Relaxed structures from a DFT study of P on As's site at the Ga core of the 90° Shockley partial in GaAs (F-43m)

They can include metastable forms and reference structures, such as a clean host or a free molecule. Learned potentials proposed many of the starting structures, and made any amorphous part.

The defect in the dipole's cell (As287Ga288P, charge +3, net moment 1 μB), relaxed in r2SCAN:
576
Lattice="19.6274 -19.6999 0.0151 21.968 19.6999 -0.0305 0 0 16.0337" pbc="T T T"
As 20.435 -16.826 0.019
Ga 22.719 -15.989 0.024
As 15.68 -13.538 0.014
As 22.619 -13.535 0.013
Ga 17.999 -12.716 0.015
Ga 24.893 -12.667 0.006
As 10.979 -10.265 0.025
As 17.968 -10.255 0.007
Ga 20.285 -9.437 0.004
Ga 29.504 -6.193 0.014
Ga 8.612 -6.117 0.022
As 29.563 -3.738 0.007
As 8.538 -3.644 0.027
Ga 3.82 -2.869 0.024
Ga 1.12 0.418 0.032
Ga 14.408 0.66 -0.006
As 35.448 2.821 0.005
Ga 37.76 3.704 -0.007
As 30.599 6.1 0.03
As 16.687 6.183 -0.009
As 23.581 6.168 -0.009
Ga 32.937 6.945 0.001
Ga 18.998 6.988 -0.013
Ga 25.915 6.98 -0.002
As 12.133 9.422 -0.016
As 19.017 9.433 -0.004
As 25.952 9.442 -0.003
Ga 14.43 10.214 0.02
Ga 21.319 10.263 -0.01
Ga 28.279 10.261 0.012
As 21.284 12.718 -0.011
As 28.261 12.732 -0.001
Ga 16.693 13.466 -0.013
Ga 23.588 13.541 -0.01
As 23.484 15.997 -0.017
Ga 18.857 16.797 -0.019
As 3.473 -0.417 0.1
Ga 8.009 0.441 0.096
Ga 30.586 3.615 0.082
As 14.407 12.649 0.064
Ga 31.876 -3.014 0.213
As 32.435 -0.626 0.724
As 34.729 -0.619 1.742
Ga 11.057 0.679 1.779
As 12.221 -3.609 1.884
As 28.787 -0.474 1.941
Ga 24.329 0.431 1.922
As 10.887 3.062 1.933
Ga 8.685 7.03 1.945
As 16.987 -16.82 2.017
Ga 19.289 -15.986 2.023
As 19.17 -13.535 2.017
As 26.038 -13.494 1.995
Ga 14.47 -12.757 2.019
Ga 21.47 -12.712 2.015
As 14.465 -10.273 2.012
As 21.436 -10.258 2.007
As 28.302 -10.244 1.984
Ga 30.611 -9.496 1.996
Ga 9.812 -9.413 2.033
Ga 16.799 -9.449 2.014
Ga 23.735 -9.427 2.006
As 30.606 -7.073 2.002
As 16.842 -6.978 2.013
As 23.766 -6.976 1.999
As 9.821 -6.918 2.023
Ga 19.178 -6.164 2.004
Ga 26.07 -6.166 1.996
Ga 12.168 -6.101 1.957
As 5.039 -3.668 2.034
As 19.306 -3.7 2.003
As 26.163 -3.712 1.99
Ga 35.11 -3.037 2.006
Ga 14.639 -2.883 1.958
Ga 21.645 -2.861 1.99
Ga 28.469 -2.929 2.006
As 15.081 -0.428 2.016
As 21.971 -0.412 1.969
Ga 17.45 0.429 1.978
Ga 39.286 0.429 1.979
As 4.247 2.876 2.007
As 17.682 2.876 1.979
As 24.63 2.876 1.978
Ga 34.157 3.566 2.009
Ga 20.011 3.707 1.981
Ga 27.008 3.671 1.991
Ga 6.49 3.773 1.975
Ga 13.198 3.799 2.014
As 27.084 6.138 1.997
As 34.1 6.066 1.997
As 13.251 6.221 1.989
As 20.119 6.157 1.992
Ga 29.434 6.935 2.04
Ga 15.561 6.984 2.003
Ga 22.435 6.992 1.994
As 15.575 9.417 2.019
As 22.472 9.448 1.996
As 29.459 9.423 2.016
Ga 17.869 10.24 2.002
Ga 24.789 10.272 1.999
As 17.834 12.686 2.003
As 24.768 12.734 1.996
Ga 20.121 13.523 1.995
Ga 27.086 13.567 2.004
As 20.014 15.976 1.985
Ga 22.294 16.815 1.986
As 21.981 19.272 1.999
Ga 32.892 -6.298 2.111
Ga 7.356 -2.795 2.066
Ga 4.673 0.434 2.078
As 31.707 2.769 2.135
As 32.857 -3.87 2.237
As 7.084 -0.331 2.22
Ga 31.034 0.396 2.449
As 11.745 -0.423 3.817
Ga 11.133 -2.846 3.944
As 38.087 -0.432 3.92
Ga 27.644 0.407 3.895
Ga 35.7 0.412 3.88
As 20.447 -16.825 4.025
Ga 22.733 -15.989 4.029
As 15.676 -13.549 4.019
As 22.616 -13.541 4.02
Ga 17.997 -12.725 4.018
Ga 24.899 -12.709 4.015
As 10.979 -10.274 4.03
As 17.97 -10.265 4.013
As 24.861 -10.267 4.007
Ga 27.153 -9.467 3.995
Ga 13.303 -9.413 4.01
Ga 20.287 -9.444 4.01
As 20.326 -6.985 4.004
As 27.156 -7.037 3.999
As 13.323 -6.921 3.992
Ga 29.466 -6.328 4.006
Ga 22.638 -6.154 4.001
Ga 15.676 -6.131 4.009
Ga 8.664 -6.04 4.036
As 29.46 -3.915 3.994
As 36.243 -3.768 4.03
As 15.769 -3.652 4.009
As 22.757 -3.698 3.993
As 8.674 -3.525 4.045
Ga 3.798 -2.876 4.027
Ga 18.154 -2.864 3.996
Ga 25.073 -2.873 3.99
As 3.488 -0.417 4.042
As 18.474 -0.413 4.02
As 25.342 -0.421 3.962
Ga 1.151 0.423 4.009
Ga 20.849 0.428 3.984
Ga 14.031 0.465 4.034
As 28.144 2.828 4.019
As 14.285 2.899 3.982
As 21.133 2.874 3.984
As 35.419 2.853 3.997
As 7.547 3.006 4.018
Ga 16.593 3.711 3.993
Ga 23.478 3.707 3.982
Ga 37.757 3.694 3.982
Ga 9.788 3.887 4.001
As 16.677 6.154 4.004
As 23.587 6.165 3.993
As 9.825 6.292 3.96
Ga 32.939 6.931 4.01
Ga 12.129 7.034 3.996
Ga 18.984 6.974 3.997
Ga 25.923 6.985 3.997
As 19.012 9.42 4.001
As 12.129 9.454 4.001
As 25.965 9.454 4
Ga 14.439 10.203 4.032
Ga 21.313 10.256 4.001
Ga 28.297 10.287 4.012
As 21.279 12.71 3.999
As 28.3 12.773 4.004
Ga 16.693 13.484 4.015
Ga 23.581 13.534 3.998
As 23.469 15.989 3.991
Ga 18.859 16.817 3.982
Ga 30.57 3.607 4.131
As 30.593 6.092 4.073
As 14.425 12.628 4.074
Ga 31.67 -3.042 4.24
Ga 8.056 0.626 4.332
As 31.154 -0.638 4.768
Ga 10.276 0.65 5.418
As 28.849 -0.622 5.754
As 34.785 -0.482 5.928
Ga 39.262 0.418 5.934
As 10.922 2.965 5.93
As 16.966 -16.828 6.02
Ga 19.276 -15.999 6.027
As 19.16 -13.545 6.025
As 26.034 -13.488 6.037
Ga 14.508 -12.714 6.024
Ga 21.464 -12.722 6.025
As 21.429 -10.268 6.017
As 14.483 -10.245 6.012
As 28.301 -10.232 6.007
Ga 30.607 -9.473 6.024
Ga 9.814 -9.416 6.035
Ga 16.813 -9.434 6.013
Ga 23.728 -9.439 6.01
As 16.85 -6.969 6.001
As 23.754 -6.991 6.006
As 30.605 -7.047 6.032
As 9.824 -6.921 6.036
Ga 19.184 -6.158 6.003
Ga 26.058 -6.199 6.005
Ga 12.169 -6.093 6.016
As 26.126 -3.754 6.002
As 5.004 -3.703 6.026
As 19.307 -3.698 5.991
As 12.224 -3.598 6.021
Ga 28.426 -3.026 5.98
Ga 21.646 -2.863 5.994
Ga 35.085 -2.945 6.016
Ga 7.307 -2.828 6.039
Ga 14.628 -2.822 6.039
As 21.959 -0.414 5.986
Ga 17.339 0.429 6.037
Ga 24.29 0.442 5.978
As 4.224 2.883 6.033
As 17.687 2.868 5.998
As 24.607 2.884 5.996
Ga 20.015 3.7 5.993
Ga 26.97 3.698 5.994
Ga 34.237 3.682 6.039
Ga 6.472 3.778 6.042
Ga 13.198 3.768 5.973
As 34.154 6.145 6.013
As 13.251 6.197 5.987
As 20.118 6.153 6
As 27.071 6.157 6.009
Ga 8.685 7.042 5.985
Ga 15.556 6.979 6.01
Ga 22.435 6.982 5.998
Ga 29.417 6.963 6.048
As 15.576 9.413 6.033
As 22.469 9.438 6.003
As 29.453 9.441 6.024
Ga 17.873 10.23 6.007
Ga 24.786 10.257 6.004
As 17.845 12.672 6.007
As 24.755 12.716 6.002
Ga 20.124 13.532 6.001
Ga 27.07 13.54 6.004
As 20.016 15.988 5.991
Ga 22.298 16.826 5.995
As 21.995 19.285 5.976
Ga 32.901 -6.285 6.088
As 14.934 -0.361 6.135
Ga 4.49 0.429 6.093
As 31.908 2.82 6.15
As 32.871 -3.854 6.169
As 6.789 -0.407 6.152
Ga 32.556 0.44 6.457
As 10.27 -0.39 7.709
Ga 10.837 -2.812 7.94
As 25.499 -0.418 7.918
Ga 27.897 0.419 7.886
Ga 35.94 0.387 7.884
Ga 9.848 3.812 7.949
As 20.432 -16.826 8.038
Ga 22.715 -15.988 8.046
As 15.68 -13.539 8.031
As 22.617 -13.534 8.033
Ga 18 -12.717 8.03
Ga 24.891 -12.666 8.027
As 10.979 -10.265 8.042
As 17.969 -10.256 8.021
As 24.873 -10.226 8.019
Ga 13.311 -9.435 8.021
Ga 20.286 -9.438 8.019
Ga 27.173 -9.419 8.011
As 13.351 -6.957 8.001
As 20.323 -6.978 8.011
As 27.199 -6.977 8.014
Ga 15.699 -6.16 8.009
Ga 22.639 -6.151 8.01
Ga 29.505 -6.194 8.029
Ga 8.601 -6.128 8.04
As 36.235 -3.792 8.004
As 8.516 -3.659 8.048
As 15.824 -3.696 7.997
As 22.76 -3.691 8
As 29.564 -3.739 8.023
Ga 3.815 -2.868 8.043
Ga 18.186 -2.878 8.001
Ga 25.082 -2.859 7.998
As 18.523 -0.43 7.983
As 38.241 -0.437 7.973
Ga 20.852 0.429 7.98
As 35.449 2.821 8.022
As 7.619 2.902 8.022
As 21.133 2.875 8
As 28.18 2.857 7.975
As 14.314 3.021 8
Ga 23.471 3.714 8
Ga 37.761 3.704 8.009
Ga 16.631 3.753 8
As 30.599 6.099 8.046
As 9.833 6.234 7.972
As 16.698 6.186 8.012
As 23.579 6.167 8.007
Ga 32.937 6.945 8.018
Ga 12.129 7.008 7.992
Ga 19.001 6.995 8.006
Ga 25.913 6.977 8.015
As 12.132 9.429 8.001
As 19.021 9.439 8.014
As 25.948 9.439 8.014
Ga 14.431 10.218 8.038
Ga 21.322 10.266 8.007
Ga 28.275 10.256 8.029
As 21.285 12.72 8.006
As 28.252 12.725 8.016
Ga 16.694 13.469 8.004
Ga 23.588 13.542 8.007
As 23.481 15.998 8.001
Ga 18.858 16.799 7.999
As 3.466 -0.416 8.121
Ga 1.115 0.418 8.052
Ga 7.928 0.443 8.135
Ga 30.585 3.615 8.098
As 14.408 12.652 8.081
Ga 31.877 -3.014 8.229
Ga 13.928 0.633 8.186
As 32.436 -0.626 8.741
Ga 11.547 0.656 9.486
As 34.73 -0.618 9.759
As 12.231 -3.586 9.896
Ga 24.336 0.432 9.93
As 16.986 -16.82 10.035
Ga 19.286 -15.986 10.042
As 19.168 -13.535 10.034
As 26.037 -13.492 10.016
Ga 14.47 -12.757 10.036
Ga 21.469 -12.711 10.034
As 14.466 -10.274 10.029
As 21.435 -10.257 10.024
As 28.301 -10.243 10.008
Ga 16.8 -9.451 10.027
Ga 30.609 -9.492 10.014
Ga 9.815 -9.409 10.049
Ga 23.733 -9.425 10.024
As 30.605 -7.07 10.02
As 16.844 -6.981 10.021
As 23.765 -6.974 10.016
As 9.826 -6.913 10.039
Ga 19.179 -6.165 10.016
Ga 26.069 -6.164 10.013
Ga 12.171 -6.082 9.974
As 19.308 -3.702 10.01
As 26.162 -3.709 10.006
Ga 35.111 -3.036 10.024
Ga 14.658 -2.851 9.976
Ga 21.647 -2.861 10.003
Ga 28.469 -2.929 10.022
As 28.786 -0.474 9.956
As 15.155 -0.42 10.017
As 21.981 -0.413 9.968
Ga 17.474 0.434 9.987
Ga 39.288 0.429 9.999
As 4.239 2.875 10.033
As 17.698 2.879 10.006
As 24.632 2.877 9.993
As 10.948 2.984 9.953
Ga 34.157 3.565 10.026
Ga 20.017 3.71 10.004
Ga 27.009 3.672 10.007
Ga 6.48 3.775 10
Ga 13.2 3.852 9.994
As 27.085 6.139 10.013
As 34.1 6.066 10.014
As 20.124 6.16 10.009
As 13.265 6.259 10.014
Ga 8.687 7.032 9.97
Ga 15.574 7 10.017
Ga 22.437 6.993 10.012
As 15.582 9.43 10.036
As 22.473 9.449 10.014
As 29.461 9.425 10.033
Ga 17.875 10.248 10.019
Ga 24.79 10.272 10.017
As 17.837 12.692 10.02
As 24.766 12.733 10.014
Ga 20.124 13.527 10.012
Ga 27.084 13.566 10.023
As 20.015 15.979 10.003
Ga 22.295 16.817 10.005
As 21.983 19.274 10.022
Ga 32.892 -6.297 10.128
As 5.035 -3.67 10.053
Ga 7.351 -2.797 10.093
Ga 4.66 0.432 10.108
Ga 29.435 6.937 10.057
As 31.707 2.769 10.152
As 32.857 -3.869 10.254
As 7.06 -0.338 10.262
Ga 31.033 0.396 10.465
As 11.781 -0.364 11.746
As 38.086 -0.432 11.938
Ga 27.643 0.407 11.912
Ga 35.7 0.412 11.897
As 20.443 -16.826 12.045
As 15.676 -13.549 12.036
As 22.614 -13.541 12.039
Ga 17.996 -12.724 12.035
Ga 24.897 -12.708 12.033
As 10.98 -10.273 12.046
As 17.969 -10.265 12.029
As 24.86 -10.265 12.026
Ga 27.151 -9.462 12.013
Ga 13.302 -9.41 12.026
Ga 20.286 -9.443 12.027
As 20.325 -6.984 12.02
As 27.154 -7.033 12.017
As 13.325 -6.916 12.005
Ga 29.465 -6.327 12.024
Ga 22.637 -6.152 12.018
Ga 15.683 -6.145 12.019
Ga 8.673 -6.027 12.049
As 29.459 -3.914 12.012
As 36.243 -3.767 12.047
As 15.787 -3.673 12.01
As 22.757 -3.696 12.008
Ga 3.8 -2.877 12.048
Ga 18.169 -2.872 12.01
Ga 25.073 -2.87 12.006
Ga 11.163 -2.777 11.95
As 18.541 -0.425 12.004
As 25.34 -0.418 11.978
Ga 1.153 0.423 12.035
Ga 14.07 0.445 12
Ga 20.892 0.428 11.994
As 28.145 2.829 12.035
As 14.277 2.894 11.97
As 21.146 2.877 12.003
As 35.418 2.853 12.014
As 7.571 3.01 12.03
Ga 16.581 3.711 12.006
Ga 23.486 3.71 12.001
Ga 37.756 3.693 12
Ga 9.837 3.847 12.005
As 16.681 6.154 12.017
As 23.592 6.169 12.01
As 9.838 6.264 11.968
Ga 32.939 6.932 12.027
Ga 12.127 7.047 12.012
Ga 18.987 6.975 12.012
Ga 25.927 6.988 12.014
As 19.014 9.421 12.018
As 12.127 9.463 12.021
As 25.969 9.457 12.017
Ga 14.44 10.206 12.048
Ga 21.314 10.257 12.018
Ga 28.301 10.292 12.028
As 21.279 12.711 12.016
As 28.308 12.779 12.021
Ga 16.693 13.485 12.032
Ga 23.582 13.535 12.016
As 23.471 15.99 12.01
Ga 18.859 16.817 11.999
Ga 22.727 -15.989 12.05
As 8.698 -3.511 12.057
As 3.489 -0.418 12.076
Ga 30.57 3.607 12.148
As 30.594 6.093 12.089
As 14.425 12.63 12.091
Ga 31.669 -3.041 12.257
Ga 8.072 0.632 12.35
As 31.152 -0.638 12.785
Ga 10.338 0.759 13.353
As 28.847 -0.621 13.771
As 34.783 -0.482 13.945
P 10.912 2.999 13.916
Ga 13.126 3.746 13.922
As 16.964 -16.828 14.038
Ga 19.274 -15.998 14.046
As 19.159 -13.543 14.043
Ga 14.507 -12.714 14.04
Ga 21.462 -12.721 14.042
As 21.428 -10.266 14.035
As 14.483 -10.245 14.027
As 28.302 -10.237 14.019
Ga 30.606 -9.471 14.044
Ga 16.814 -9.437 14.031
Ga 23.726 -9.437 14.027
As 16.852 -6.973 14.019
As 23.752 -6.989 14.024
As 9.829 -6.915 14.05
Ga 19.185 -6.161 14.022
Ga 26.056 -6.195 14.023
Ga 12.172 -6.083 14.028
As 26.124 -3.751 14.02
As 5.016 -3.699 14.043
As 19.314 -3.701 14.011
As 12.228 -3.582 14.03
Ga 28.425 -3.025 13.997
Ga 14.647 -2.885 14.046
Ga 21.652 -2.862 14.013
Ga 35.084 -2.945 14.033
Ga 7.324 -2.83 14.047
As 15.085 -0.432 14.021
As 21.969 -0.414 14.012
Ga 17.459 0.428 14.014
Ga 24.298 0.443 14.001
Ga 39.26 0.418 13.952
As 4.233 2.881 14.046
As 17.693 2.874 14.007
As 24.612 2.886 14.015
Ga 20.022 3.705 14.009
Ga 26.974 3.699 14.012
Ga 6.479 3.776 14.046
As 34.154 6.145 14.03
As 13.244 6.18 13.997
As 20.122 6.156 14.016
As 27.074 6.159 14.027
Ga 8.691 7.035 13.984
Ga 15.548 6.97 14.017
Ga 22.44 6.985 14.015
As 15.571 9.406 14.048
As 22.471 9.44 14.02
As 29.455 9.445 14.041
Ga 17.869 10.224 14.022
Ga 24.789 10.26 14.021
As 17.843 12.668 14.024
As 24.759 12.719 14.019
Ga 20.122 13.529 14.018
Ga 27.075 13.543 14.02
As 20.015 15.986 14.008
Ga 22.297 16.824 14.012
As 21.991 19.283 13.995
As 26.038 -13.489 14.051
Ga 9.816 -9.412 14.051
As 30.604 -7.046 14.051
Ga 32.901 -6.285 14.105
Ga 4.52 0.427 14.116
Ga 34.237 3.683 14.056
Ga 29.42 6.966 14.066
As 32.87 -3.854 14.186
As 6.831 -0.408 14.175
As 31.908 2.82 14.167
Ga 32.555 0.44 14.474
As 10.458 -0.323 15.721
As 25.498 -0.418 15.943
Ga 27.897 0.42 15.906
Ga 35.938 0.387 15.901
Ga 9.855 3.809 15.872
As 24.873 -10.227 16.034
Ga 13.311 -9.437 16.035
Ga 27.173 -9.421 16.022
As 13.35 -6.958 16.013
As 20.322 -6.977 16.032
As 27.198 -6.978 16.029
Ga 15.701 -6.172 16.03
Ga 22.639 -6.151 16.029
As 36.234 -3.794 16.02
As 15.833 -3.706 16.022
As 22.761 -3.69 16.022
Ga 18.196 -2.882 16.021
Ga 25.082 -2.859 16.018
Ga 10.86 -2.787 15.966
As 18.534 -0.433 16.016
As 38.238 -0.439 15.989
Ga 20.863 0.429 16.009
As 7.635 2.897 16.021
As 21.136 2.875 16.016
As 28.181 2.857 15.993
As 14.259 3.034 15.984
Ga 23.475 3.716 16.018
Ga 16.62 3.753 16.005
As 9.835 6.23 15.975
Ga 12.129 6.999 16
